## tetragonal Zr-Au compound Zr₂Au [I4/mmm], (100) surface plane, 8.3 Å thick
PBE results
surface energy σ: 1.73 J m⁻²

## tetragonal ZrO₂, (100) surface plane, 10.9 Å thick
r2SCAN results
surface energy σ: 1.26 J m⁻²
experimental value: ZrO2 (tetragonal, P42/nmc): mean surface energy = 0.9 J/m² (powder, nanostructure, surface enthalpy, nanocrystalline, area from XRD crystallite size, oxide melt solution calorimetry)